| crystal | symmetry | system | theory | remark | result |
|---|---|---|---|---|---|
| theta-Al2O3 | - | hydrogen interstitial defect (H(i)), overall spin moment 0 μB when the defect charge is +1, 1 μB when it is 0 | DFT-r2SCAN | one charge is never the lowest (negative U); such energies were too low in their lab check | vertical optical ionization energy, electron to the conduction band, initial charge state 0 5.14 eV; vertical transition energy for radiative hole capture, initial charge state 0 0.43 eV |
| ZrSiO4 | I41/amd | vacancy of Zr, net spin 0 μB at charge -2 and 1 μB at charge -3 | DD-r2SCAN | a lower electronic state was found; one charge is never the lowest (negative U); such values missed their lab check | vertical hole photoionization energy of the defect in charge state -2 7.63 eV |
| alpha-Ge | - | hydrogen interstitial defect complexed with a substitutional silicon impurity (H(i)–Si(Ge)), overall spin moment 0 μB when the defect charge is +1, 1 μB when it is 0 | DFT-HSE06 | one charge is never the lowest (negative U); such energies were too low in their lab check | vertical optical ionization energy, electron to the conduction band, initial charge state 0 0.18 eV; vertical transition energy for radiative hole capture, initial charge state 0 0.62 eV |
| rutile TiO2 | - | nickel substitutional on titanium (Ni(Ti)), overall spin moment 1 μB when the defect charge is -1, 2 μB when it is -2 | HISS | depends on the cell's size; the host also self-traps holes; such values missed their lab check | vertical hole photoionization energy of the defect in charge state -1 2.45 eV |
| c-In2O3 | - | oxygen self-interstitial complexed with a hydrogen interstitial defect (O(i)–H(i)), total spin moment of 1 μB in the +2 charge state and 0 μB in the +1 charge state, with a metastable structure in the +1 charge state | DFT-HSE06 | the pair isn't bound at some charges; the host also self-traps holes; such energies were too low in their lab check | vertical hole photoionization energy of the defect in charge state +2 2.22 eV |
| C-type Y2O3 | - | chlorine substitutional on oxygen (Cl(O)), overall spin moment 1 μB when the defect charge is 0, 2 μB when it is -1 | DFT-r2SCAN | such energies were too low in their lab check | vertical optical ionization energy, electron to the conduction band, initial charge state -1 1.47 eV |
| monoclinic HfO2 | P21/c | zirconium substitutional on hafnium complexed with a lanthanum substitutional on hafnium (Zr(Hf)–La(Hf)), overall spin moment 2 μB when the defect charge is +1, 1 μB when it is 0 | DD-r2SCAN | the host also self-traps holes; such values missed their lab check | vertical hole photoionization energy of the defect in charge state +1 2.21 eV |
| wurtzite GaN | P63mc | nitrogen vacancy complexed with a phosphorus substitutional on nitrogen (V(N)–P(N)), total spin moment of 0 μB in the +1 charge state and 1 μB in the 0 charge state, with a metastable structure in the +1 charge state | DFT-r2SCAN | such energies were too low in their lab check | vertical optical ionization energy, electron to the conduction band, initial charge state 0 1.03 eV; vertical transition energy for radiative hole capture, initial charge state 0 1.34 eV |
| zinc-blende GaAs | F-43m | N on As's site next to interstitial H, net spin 0 μB at charge +1 and 1 μB at charge 0 | DFT-HSE06 | such energies were too low in their lab check | vertical optical ionization energy, electron to the conduction band, initial charge state 0 0.79 eV; vertical transition energy for radiative hole capture, initial charge state 0 0.56 eV |
| α-quartz SiO2 | P3221 | C on O's site next to interstitial Li, net spin 1 μB at charge +2 and 2 μB at charge +1, in a metastable form at charge +1 | HISS | one charge is never the lowest (negative U); the pair isn't bound at some charges; such values missed their lab check | vertical optical ionization energy, electron to the conduction band, initial charge state +1 6.63 eV; vertical transition energy for radiative hole capture, initial charge state +1 2.34 eV |
| antiferrodistortive SrTiO3 | - | osmium substitutional on titanium (Os(Ti)), overall spin moment 2 μB when the defect charge is 0, 1 μB when it is -1 | DFT-HSE06 | depends on the cell's size; may include a distortion of the host itself; such energies were too low in their lab check | vertical optical ionization energy, electron to the conduction band, initial charge state -1 1.21 eV; vertical transition energy for radiative hole capture, initial charge state -1 2.15 eV |
| 4H-SiC | P63mc | scandium substitutional on silicon complexed with an oxygen substitutional on carbon (Sc(Si)–O(C)), hk configuration, C(h) and Si(k) sites, total magnetic moment 0 μ_B for q = +1 and 1 μ_B for q = 0 | HISS | such values missed their lab check | vertical optical ionization energy, electron to the conduction band, initial charge state 0 2.14 eV; vertical transition energy for radiative hole capture, initial charge state 0 1.54 eV |
| Si-I | - | substitutional antimony impurity complexed with a substitutional carbon impurity (Sb(Si)–C(Si)), overall spin moment 1 μB when the defect charge is 0, 0 μB when it is -1 | DD-r2SCAN | such values missed their lab check | vertical optical ionization energy, electron to the conduction band, initial charge state -1 0.24 eV; vertical transition energy for radiative hole capture, initial charge state -1 0.90 eV |
| wurtzite ZnO | - | phosphorus substitutional on oxygen (P(O)), total spin moment of 0 μB in the +5 charge state and 1 μB in the +4 charge state, with a metastable structure in the +5 charge state | DD-r2SCAN | it has rearranged away from the named sites; the same atoms are lower as another defect; one charge is never the lowest (negative U); an unsure charge correction; such values missed their lab check | vertical optical ionization energy, electron to the conduction band, initial charge state +4 3.00 eV; vertical transition energy for radiative hole capture, initial charge state +4 0.35 eV |
| ordered Hf0.5Zr0.5O2 | Pc | iron substitutional on hafnium (Fe(Hf)), overall spin moment 5 μB when the defect charge is +1, 6 μB when it is 0 | HISS | the same atoms are lower as another defect; the spin is unsure; the host also self-traps holes; such values missed their lab check | vertical hole photoionization energy of the defect in charge state +1 2.27 eV |
| beta-Ga2O3 | C2/m | beryllium substitutional on gallium (Be(Ga)), at the Ga site with 4 O neighbors (average distance 1.84 Å), spin moment 2 μB in the +1 charge state and 1 μB in the 0 charge state | DD-r2SCAN | the same atoms are lower as another defect; the host also self-traps holes; such values missed their lab check | vertical hole photoionization energy of the defect in charge state +1 2.83 eV |